Task: estimate the transition-state theory on r²SCAN+rVV10 result for the reaction O-H* + Ru(tmm)(CO)3 → O-Ru(CO)3(tmm·H)* (Ru(tmm)(CO)3 = tricarbonyl(trimethylenemethane)ruthenium) at a full inhibitor layer of pivalic acid (bound by tBuCOOH + OH* → C5H9O2* + H2O; 2.8 per nm²) on OH-terminated amorphous SiO2 (4.1 OH nm⁻²) (1.45 nm² supercell, gas pressure 10 Pa) (remark: not checked against measurements; one patch of a glass that a learned potential made; the product can fall back, so it assumes a further step that takes 1 s; the slab has a lower form; with estimated vibrations).
Answer: log10 of the net rate per site in s⁻¹ at 150 °C, for this reaction in the absence of competing ones -22.2, log10 of the net rate per site in s⁻¹ at 250 °C, for this reaction in the absence of competing ones -19.0 and log10 of the net rate per site in s⁻¹ at 350 °C, for this reaction in the absence of competing ones -18.2